{"compound": "Mn6Fe7", "space_group": "C2/m", "system": "(203) surface", "method": "r²SCAN", "surface energy [J/m²]": 2.18}
{"compound": "SbTeBr", "space_group": "P3m1", "system": "(11-20) surface", "method": "r²SCAN+rVV10", "remark": "perhaps lowered by a distortion", "surface energy [J/m²]": 0.41}